Crystal; System; Functional; Remark; Standard deviation (1σ) of the O K-edge absorption centroid shift over 32 sites [eV]; Change in centroid energy of an atom's O K-edge absorption on introducing the defect, averaged over the 3 sites with a first coordination shell of 1 Ga and 1 Zn [eV]; Shift of the O K-edge absorption centroid relative to the same atom without the defect, mean over the 4 sites bonded to 2 In [eV]; Change in centroid energy of an atom's O K-edge absorption on introducing the defect, averaged over the 8 sites with a first coordination shell of 2 In and 1 Ga [eV]; Change in centroid energy of an atom's O K-edge absorption on introducing the defect, averaged over the 4 sites with a first coordination shell of 2 In and 1 Zn [eV]; Change in centroid energy of an atom's O K-edge absorption on introducing the defect, averaged over the 5 sites with a first coordination shell of 1 In and 1 Ga [eV]
amorphous In-Ga-Zn oxide (In:Ga:Zn = 3:2:1); hydroxyl's O at interstitial H (charge +1); LAK with a full core hole on r²SCAN geometries; "such values missed their lab check; a learned potential made the glass; some sites include a lasting rearrangement of the glass"; 0.26; 0.79; 0.97; 0.97; 0.83; 1.12